Calculated properties

As measured, Pd2Si (P-62m) has a formation enthalpy of -240 kJ/mol (298 K). Within LAK, palladium silicide (Pd2Si) in P-62m is found to have a formation energy of -0.54 eV per atom.